* gas-phase reaction Ga(C2H5)I2 + HI → GaI3 + C2H6: ωB97X-D3(BJ) Ga-C distance (reacting bond in the first reactant) 1.95 Å, Ga-C Mayer bond order (reacting bond in the first reactant) 1.04, Hirshfeld charge on the Ga in the first reactant 0.39 e, H-I distance (reacting bond in the second reactant) 1.61 Å, H-I Mayer bond order (reacting bond in the second reactant) 0.99